DFT results

With HSE06 hybrid DFT, we obtain for diffusion of the pair of substitutional As and a vacancy on Si sites along the Σ5 (001) twist grain boundary in diamond-cubic Si (in the 0 charge state) (remark: not checked against measurements) an E_seg vs. the same defect in bulk Si (negative = bound) of -2.15 eV.